{"formula": "tetragonal BaCuPS4", "sg": "I-4", "xc": "GGA-PBEsol", "G_Hill [GPa]": 10.95, "Hill-averaged Young's modulus [GPa]": 29.80, "second-order elastic constant C11 [GPa]": 68.61, "second-order elastic constant C12 [GPa]": 27.13, "second-order elastic constant C13 [GPa]": 31.01}
{"formula": "trigonal Mo3MnAl2C2", "sg": "P3m1", "xc": "PET-OMat-S (machine-learned potential)", "G_Hill [GPa]": 93.80, "Hill-averaged Young's modulus [GPa]": 238.5, "second-order elastic constant C11 [GPa]": 280.6, "second-order elastic constant C12 [GPa]": 83.70, "second-order elastic constant C13 [GPa]": 140.5, "second-order elastic constant C33 [GPa]": 282.2}
{"formula": "Cs3Cl2Br", "sg": "P-6m2", "xc": "PET-OMat-S (machine-learned potential)", "G_Hill [GPa]": 4.49, "Hill-averaged Young's modulus [GPa]": 11.89, "second-order elastic constant C11 [GPa]": 15.44, "second-order elastic constant C12 [GPa]": 9.34, "second-order elastic constant C13 [GPa]": 7.47, "second-order elastic constant C33 [GPa]": 23.64}
{"formula": "tetragonal ordered ZnSn0.5Si0.5P2", "sg": "I-4", "xc": "PET-OMat-S (machine-learned potential)", "G_Hill [GPa]": 46.70, "Hill-averaged Young's modulus [GPa]": 115.4, "second-order elastic constant C11 [GPa]": 114.2, "second-order elastic constant C12 [GPa]": 50.22, "second-order elastic constant C13 [GPa]": 52.30, "second-order elastic constant C33 [GPa]": 115.8}
{"formula": "Zr4Rh4Sb3As", "sg": "P-43m", "xc": "SevenNet-l3i5 (machine-learned potential)", "G_Hill [GPa]": 42.22, "Hill-averaged Young's modulus [GPa]": 114.9, "second-order elastic constant C11 [GPa]": 190.1, "second-order elastic constant C12 [GPa]": 111.7, "second-order elastic constant C44 [GPa]": 44.39, "Voigt-Reuss-Hill Poisson ratio ν_VRH": 0.361}
{"formula": "trigonal NaLiAuF6", "sg": "P-31c", "xc": "SevenNet-l3i5 (machine-learned potential)", "G_Hill [GPa]": 13.67, "Hill-averaged Young's modulus [GPa]": 35.95, "second-order elastic constant C11 [GPa]": 58.79, "second-order elastic constant C12 [GPa]": 28.50, "second-order elastic constant C13 [GPa]": 24.02, "second-order elastic constant C33 [GPa]": 34.29}
{"formula": "Ag2SrCaMg2Si2N6", "sg": "C2", "xc": "MACE-MPA-0+D3(BJ) (machine-learned potential)", "G_Hill [GPa]": 68.30, "Hill-averaged Young's modulus [GPa]": 172.5, "Voigt-Reuss-Hill Poisson ratio ν_VRH": 0.263, "polycrystalline P-wave velocity [km s⁻¹]": 6.521, "shear sound speed (polycrystalline) [km s⁻¹]": 3.697, "elastic-constant Debye temperature TD [K]": 525.5}
{"formula": "orthorhombic CdZr3O", "sg": "Cmcm", "xc": "PET-MAD-S 1.6 (machine-learned potential)", "G_Hill [GPa]": 57.10, "Hill-averaged Young's modulus [GPa]": 147.9, "Voigt-Reuss-Hill Poisson ratio ν_VRH": 0.295, "polycrystalline P-wave velocity [km s⁻¹]": 5.178, "shear sound speed (polycrystalline) [km s⁻¹]": 2.791, "elastic-constant Debye temperature TD [K]": 352.6}
{"formula": "rhombohedral InGaAl5As7", "sg": "R3m", "case": "lattice fixed to that of InGaAl5P7", "xc": "PET-OMAD-S (machine-learned potential)", "G_Hill [GPa]": 31.43, "Hill-averaged Young's modulus [GPa]": 85.80, "second-order elastic constant C11 [GPa]": 155.6, "second-order elastic constant C12 [GPa]": 85.15, "second-order elastic constant C13 [GPa]": 75.35, "second-order elastic constant C33 [GPa]": 170.2}
{"formula": "orthorhombic Na2AlF5", "sg": "Immm", "xc": "PET-MAD-S 1.6 (machine-learned potential)", "G_Hill [GPa]": 33.40, "Hill-averaged Young's modulus [GPa]": 83.82, "Voigt-Reuss-Hill Poisson ratio ν_VRH": 0.255, "polycrystalline P-wave velocity [km s⁻¹]": 5.932, "shear sound speed (polycrystalline) [km s⁻¹]": 3.402, "elastic-constant Debye temperature TD [K]": 490.4}
{"formula": "tetragonal Al2GeS", "sg": "I-42d", "case": "4 GPa", "xc": "GGA-PBEsol", "G_Hill [GPa]": 31.73, "Hill-averaged Young's modulus [GPa]": 84.41, "second-order elastic constant C11 [GPa]": 105.5, "second-order elastic constant C12 [GPa]": 73.98, "second-order elastic constant C13 [GPa]": 67.64}
{"formula": "cubic Ba2WTiO6", "sg": "Fm-3m", "xc": "PET-OMat-S (machine-learned potential)", "G_Hill [GPa]": 56.44, "Hill-averaged Young's modulus [GPa]": 151.2, "Voigt-Reuss-Hill Poisson ratio ν_VRH": 0.340, "polycrystalline P-wave velocity [km s⁻¹]": 5.652, "shear sound speed (polycrystalline) [km s⁻¹]": 2.783, "elastic-constant Debye temperature TD [K]": 388.6}
{"formula": "orthorhombic Pt3CuNi4", "sg": "Pmm2", "xc": "EAM (force field)", "G_Hill [GPa]": 56.63, "Hill-averaged Young's modulus [GPa]": 154.9, "Voigt-Reuss-Hill Poisson ratio ν_VRH": 0.368, "polycrystalline P-wave velocity [km s⁻¹]": 4.237, "shear sound speed (polycrystalline) [km s⁻¹]": 1.938, "elastic-constant Debye temperature TD [K]": 282.8}
{"formula": "tetragonal Pt6AgAuZn4", "sg": "I4/mmm", "xc": "PET-OMat-S (machine-learned potential)", "G_Hill [GPa]": 50.76, "Hill-averaged Young's modulus [GPa]": 138.4, "second-order elastic constant C11 [GPa]": 225.7, "second-order elastic constant C12 [GPa]": 132.9, "second-order elastic constant C13 [GPa]": 153.4, "second-order elastic constant C33 [GPa]": 192.6}
{"formula": "tetragonal Sr2CaPBi", "sg": "P4/mmm", "xc": "DFT-LDA", "G_Hill [GPa]": 25.77, "Hill-averaged Young's modulus [GPa]": 62.87, "second-order elastic constant C11 [GPa]": 97.04, "second-order elastic constant C12 [GPa]": 5.42, "second-order elastic constant C13 [GPa]": 7.43, "second-order elastic constant C33 [GPa]": 102.0}
{"formula": "In4PSb3", "sg": "I-42m", "xc": "r²SCAN", "G_Hill [GPa]": 25.16, "Hill-averaged Young's modulus [GPa]": 64.40, "second-order elastic constant C11 [GPa]": 71.30, "second-order elastic constant C12 [GPa]": 37.55, "second-order elastic constant C13 [GPa]": 37.63}